Computed values

[GGA-PBE] PbSrHfSnO6 (#47) (remark: doubtful): hole eff. mass (directional harmonic avg.) = 1.593 m0
[TPSS] Ti4WC2N3 (#160) (remark: doubtful: it includes the strain energy of another functional's geometry): formation enthalpy = -1.22 eV atom⁻¹